r2SCAN+rVV10 run on monoclinic Rb2CuBeCl6 in Pc finished: E_f = -1.70 eV/atom
r2SCAN+rVV10 run on triclinic Ag3Au5S4 in P-1 finished: theoretical bandgap = 1.33 eV
r2SCAN+rVV10 run on hexagonal Cs3Fe2Cl9 in P63/mmc finished: E_f = -1.78 eV/atom
PBE run on monoclinic RbMnCl4 in Pm finished: net magnetization = 0.67 μB per atom
r2SCAN+rVV10 run on rhombohedral NBBF in R32 finished: E_f = -3.00 eV/atom
r2SCAN+rVV10 run on rhombohedral K4ZnP2 in R-3m finished: theoretical minimum direct band gap = 1.38 eV
r2SCAN+rVV10 run on monoclinic Tl2WO2F4 in C2 finished: theoretical bandgap = 3.87 eV
HSE06 run on Cs3As in Cmcm finished: theoretical bandgap = 1.11 eV
r2SCAN+U+rVV10 fit to orders, mean field run on monoclinic CrVBr4 in C2/c, transition: Néel finished: T_N^MF (total-energy mapping) = 73 K
r2SCAN run on tetragonal BaLaFe8 in P4/mmm finished: net magnetization = 0.00 μB per atom
r2SCAN+U run on FeMoO3 in R3c (remark: the magnetic order is undecided) finished: maximum on-site magnetic moment = 3.86 μ_B, Js = 0.00 T, min(E_non-FM) − EFM = -203 meV per magnetic atom
r2SCAN run on orthorhombic CsMnFe2F9 in Cmmm finished: theoretical bandgap = 0.00 eV
HSE06 run on orthorhombic TlBiKrO2 in Cmcm finished: theoretical bandgap = 3.30 eV
r2SCAN linear response, mean field run on orthorhombic CoMnI4 in P2221, transition: Néel finished: mean-field T_N from linear-response exchange constants = 208 K
r2SCAN+rVV10 run on orthorhombic LiFeScS3 in Cmc21 finished: V/N = 19.1 Å^3/atom
r2SCAN run on monoclinic Lu3GaO6 in P21/c finished: V/N = 11.9 Å^3/atom
r2SCAN+U run on ZrTiF6 in Fm-3m finished: maximum on-site magnetic moment = 1.38 μ_B, Js = 0.00 T, min(E_non-FM) − EFM = -3 meV per magnetic atom
r2SCAN+rVV10 run on rhombohedral Be11CP6 in R3 finished: V/N = 12.1 Å^3/atom
r2SCAN+rVV10 run on triclinic Hg2NiPdS4 in P-1 finished: E_f = -0.32 eV/atom
r2SCAN run on Y2Mo2O7 in Fd-3m finished: crystallographic density Dx = 5.91 g/cm3, E_hull (compound itself excluded from the hull) = 53 meV/atom, cohesive energy = 6.48 eV/atom, total DOS at the Fermi energy = 0.23 per eV per atom
r2SCAN run on tetragonal Ti2Co2Sn in P4/mbm (remark: the magnetic order is undecided) finished: maximum on-site magnetic moment = 1.34 μ_B, Js = 0.06 T, absolute value of the spin polarization at EF = 19 %, min(E_non-FM) − EFM = -46 meV per magnetic atom
PBE run on orthorhombic BiCu2BS4 in Ama2 finished: net magnetization = 0.00 μB per atom
r2SCAN+rVV10 run on spinel manganese thiochromite finished: splitting between majority- and minority-spin CBMs = 0.13 eV
r2SCAN run on L12 ZrRh3 finished: crystallographic density Dx = 10.95 g/cm3, cohesive energy = 6.24 eV/atom, total DOS at the Fermi energy = 0.81 per eV per atom
r2SCAN run on WMnP2 in P63/mmc finished: theoretical bandgap = 0.00 eV
r2SCAN run on tetragonal Ce3Ni2B2N3 in I4/mmm, ISPIN = 1 finished: theoretical bandgap = 0.00 eV
r2SCAN+U run on TiBO3 in C2/c finished: crystallographic density Dx = 3.73 g/cm3
r2SCAN+rVV10 run on orthorhombic aluminum oxychloride in Pmmn finished: crystallographic density Dx = 2.95 g/cm3, E_hull (compound itself excluded from the hull) = 5 meV/atom, cohesive energy = 5.33 eV/atom; vs expt.: density = 2.6 g/cm³ (powder, X-ray density, X-ray diffraction)
r2SCAN run on rhombohedral La3Mn2Ga3O12 in R3 (remark: the magnetic order is undecided) finished: net magnetization = 0.10 μB per atom
r2SCAN+rVV10 run on Ta2NiSe in P4/nmm (remark: the magnetic order is undecided) finished: maximum on-site magnetic moment = 0.28 μ_B, Js = 0.11 T, absolute value of the spin polarization at EF = 33 %, min(E_non-FM) − EFM = -1 meV per magnetic atom
r2SCAN run on BaTiO3 in P41 finished: compression modulus = 115 GPa; vs expt.: BaTiO3 (P4mm): bulk modulus = 162 GPa
r2SCAN run on trigonal ScTiTaNbCN3 in P3m1 finished: net magnetization = 0.00 μB per atom